Computed values

At the r²SCAN+rVV10 level, a bismuth substitutional on molybdenum (Bi_Mo) (site 2 of 3) in a sheet of TaMo3Se8 (site fraction 1/9) shows an average DOS within approximately ±0.4 eV of the Fermi level of 0.333 states/eV per atom. At the rVV10 level, ordered Hf0.5Zr0.5 in R-3m shows an average DOS within approximately ±0.4 eV of the Fermi level of 1.516 states/eV per atom. According to PBEsol, an aluminum substitutional on silicon (Al_Si) (site 4 of 4) in ordered Zr0.5Ti0.5Si2 in Amm2 (site fraction 1/20) has an average DOS within approximately ±0.4 eV of the Fermi level of 0.266 states/eV per atom. According to r²SCAN, a gallium substitutional on silicon (Ga_Si) in GeSiC in C2/m (doped with 25% gallium) has an average DOS within approximately ±0.4 eV of the Fermi level of 0.064 states/eV per atom. According to PBEsol, an iron substitutional on nickel (Fe_Ni) in VNiSi in F-43m (doped with 12.5% iron) (remark: doubtful) has an average DOS within approximately ±0.4 eV of the Fermi level of 0.850 states/eV per atom and a spin polarization around the Fermi energy of 54.97 %. According to PBE, a neutral C-on-N antisite (site 1 of 2) in Ti4CN3 in Cmmm (32-atom cell) has an average DOS within approximately ±0.4 eV of the Fermi level of 0.359 states/eV per atom. According to rSCAN, the neutral nickel vacancy (V_Ni) in PtCuNi in F-43m (24-site supercell) has an average DOS within approximately ±0.4 eV of the Fermi level of 0.967 states/eV per atom, a spin polarization around the Fermi energy of -59.04 %, a total spin moment per cell of 7.239 μ_B and a max. atomic spin moment m_s of 1.045 μ_B. At the LDA level, a neutral Pt vacancy in PtPdTe2Se2 in Pm (24-atom cell) shows an average DOS within approximately ±0.4 eV of the Fermi level of 0.458 states/eV per atom. At the PBE level, W substituting for Mo in WC-type MoN in P-6m2 (12.5% W) shows an average DOS within approximately ±0.4 eV of the Fermi level of 0.567 states/eV per atom. At the WC level, Hf4CN3 in I4/mmm shows an average DOS within approximately ±0.4 eV of the Fermi level of 0.246 states/eV per atom. At the r²SCAN level, a gallium substitutional on silicon (Ga_Si) in TiMoSi in Ima2 (site fraction 1/8) shows an average DOS within approximately ±0.4 eV of the Fermi level of 0.702 states/eV per atom. At the LDA level, RuNi2Si3 in P-4m2 shows an average DOS within approximately ±0.4 eV of the Fermi level of 0.614 states/eV per atom.